## monoclinic Al2NiAg3 in C2/m, no. 12
DFT (r2SCAN) results
density: 7.815 g/cm³
mean distance to the nearest neighbour: 2.602 Å
lattice constant a: 9.560 Å
lattice constant b: 2.997 Å
lattice constant c: 6.873 Å
β of the conventional cell: 109.7 °